formula, symmetry, functional, result
Fe16 Hf3 Sb1 Ti4, P-43m, r2SCAN, largest local moment 2.53 μ_B; volume magnetization μ0M 1.03 T; magnitude of the spin polarisation P at the Fermi energy 15 %
Ce1 H6 Y2, Immm, r2SCAN, largest local moment 0.87 μ_B; volume magnetization μ0M 0.00 T; magnitude of the spin polarisation P at the Fermi energy 0.00 %; magnetic energy difference ΔE = E_other − EFM (lowest-energy other order) -5 meV per magnetic atom
O6 Rb1 U2, P4mm, r2SCAN+U, largest local moment 0.93 μ_B; volume magnetization μ0M 0.00 T; magnetic energy difference ΔE = E_other − EFM (lowest-energy other order) -13 meV per magnetic atom
Li1 O4 V2, Imma, r2SCAN+U, largest local moment 1.42 μ_B; volume magnetization μ0M 0.00 T; magnetic energy difference ΔE = E_other − EFM (lowest-energy other order) -3 meV per magnetic atom